monoclinic C<sub>9</sub>H<sub>11</sub>NO<sub>5</sub> (space group #4) / r²SCAN+rVV10 / volume 8.4 Å³/atom
triclinic FeNi<sub>4</sub>Pt<sub>7</sub> (space group #2) / DFT (r2SCAN) / volume 13.7 Å³/atom
monoclinic Cl<sub>2</sub>Cu<sub>2</sub>HgI<sub>2</sub> (space group #3) / r²SCAN+rVV10 / volume 27.6 Å³/atom
trigonal Al<sub>2</sub>CrLa<sub>3</sub>O<sub>9</sub> (space group #164) / r²SCAN+U / volume 11.1 Å³/atom